formula, space group, method, result
hexagonal Zr₅InPb₃, #193, r²SCAN, plasma energy ħω_p 2.56 eV; root mean square (RMS) electron velocity on the Fermi surface 3.12 ×10⁵ m/s; figure of merit ρ0λ 25.3 ×10⁻¹⁶ Ω m²; lowest Drude plasma frequency 1.92 eV; maximum plasma frequency 3.51 eV; product of resistivity and electron mean free path along the most favourable axis 15.3 ×10⁻¹⁶ Ω m²
tetragonal ZnAu₂GeTe₄, #121, r2SCAN+rVV10, plasma energy ħω_p 1.20 eV; root mean square (RMS) electron velocity on the Fermi surface 3.85 ×10⁵ m/s; figure of merit ρ0λ 136 ×10⁻¹⁶ Ω m²; lowest Drude plasma frequency 1.09 eV; maximum plasma frequency 1.25 eV; product of resistivity and electron mean free path along the most favourable axis 131 ×10⁻¹⁶ Ω m²
rhombohedral AgHf₄S₈, #166, r²SCAN, plasma energy ħω_p 2.24 eV; root mean square (RMS) electron velocity on the Fermi surface 3.45 ×10⁵ m/s; figure of merit ρ0λ 35.1 ×10⁻¹⁶ Ω m²; lowest Drude plasma frequency 0.77 eV; maximum plasma frequency 2.69 eV; product of resistivity and electron mean free path along the most favourable axis 24.6 ×10⁻¹⁶ Ω m²
TaNiPt, Ama2, r²SCAN, plasma energy ħω_p 3.90 eV; root mean square (RMS) electron velocity on the Fermi surface 4.71 ×10⁵ m/s; figure of merit ρ0λ 16.0 ×10⁻¹⁶ Ω m²; lowest Drude plasma frequency 3.59 eV; maximum plasma frequency 4.09 eV; product of resistivity and electron mean free path along the most favourable axis 14.4 ×10⁻¹⁶ Ω m²
hexagonal Y₃RhAu₂Zn₃, #189, r²SCAN, plasma energy ħω_p 3.89 eV; root mean square (RMS) electron velocity on the Fermi surface 3.82 ×10⁵ m/s; figure of merit ρ0λ 13.6 ×10⁻¹⁶ Ω m²; lowest Drude plasma frequency 3.25 eV; maximum plasma frequency 4.92 eV; product of resistivity and electron mean free path along the most favourable axis 9.04 ×10⁻¹⁶ Ω m²
monoclinic FePdSb₄, #10, r²SCAN, plasma energy ħω_p 3.06 eV; root mean square (RMS) electron velocity on the Fermi surface 6.15 ×10⁵ m/s; figure of merit ρ0λ 33.8 ×10⁻¹⁶ Ω m²; lowest Drude plasma frequency 1.47 eV; maximum plasma frequency 4.67 eV; product of resistivity and electron mean free path along the most favourable axis 15.1 ×10⁻¹⁶ Ω m²
monoclinic Hf₂CoSi₂, #12, r²SCAN, plasma energy ħω_p 1.59 eV; root mean square (RMS) electron velocity on the Fermi surface 2.28 ×10⁵ m/s; figure of merit ρ0λ 49.4 ×10⁻¹⁶ Ω m²; lowest Drude plasma frequency 1.36 eV; maximum plasma frequency 1.88 eV; product of resistivity and electron mean free path along the most favourable axis 38.2 ×10⁻¹⁶ Ω m²
rhombohedral Mg₃IrZn₈, #160, r²SCAN, plasma energy ħω_p 3.62 eV; root mean square (RMS) electron velocity on the Fermi surface 5.95 ×10⁵ m/s; figure of merit ρ0λ 24.4 ×10⁻¹⁶ Ω m²; lowest Drude plasma frequency 3.55 eV; maximum plasma frequency 3.75 eV; product of resistivity and electron mean free path along the most favourable axis 20.7 ×10⁻¹⁶ Ω m²
PrRu4P12, Im-3, r²SCAN, plasma energy ħω_p 1.57 eV; root mean square (RMS) electron velocity on the Fermi surface 2.19 ×10⁵ m/s; figure of merit ρ0λ 52.5 ×10⁻¹⁶ Ω m²
monoclinic VCu, #11, r²SCAN, plasma energy ħω_p 3.39 eV; root mean square (RMS) electron velocity on the Fermi surface 3.34 ×10⁵ m/s; figure of merit ρ0λ 14.9 ×10⁻¹⁶ Ω m²; lowest Drude plasma frequency 3.01 eV; maximum plasma frequency 3.79 eV; product of resistivity and electron mean free path along the most favourable axis 12.0 ×10⁻¹⁶ Ω m²
hexagonal YPd₂Ga₃, #191, r²SCAN, plasma energy ħω_p 5.55 eV; root mean square (RMS) electron velocity on the Fermi surface 7.77 ×10⁵ m/s; figure of merit ρ0λ 13.3 ×10⁻¹⁶ Ω m²; lowest Drude plasma frequency 5.52 eV; maximum plasma frequency 5.61 eV; product of resistivity and electron mean free path along the most favourable axis 13.2 ×10⁻¹⁶ Ω m²
Sr2Au4Al3Sn, P-4m2, r²SCAN, plasma energy ħω_p 4.73 eV; root mean square (RMS) electron velocity on the Fermi surface 7.16 ×10⁵ m/s; figure of merit ρ0λ 16.3 ×10⁻¹⁶ Ω m²; lowest Drude plasma frequency 2.10 eV; maximum plasma frequency 5.60 eV; product of resistivity and electron mean free path along the most favourable axis 11.8 ×10⁻¹⁶ Ω m²